Q: What does r2SCAN meta-GGA give for SrTiN2 [P4/nmm] (remark: or more)?
A: The heaviest principal electron mass is 50 m_e.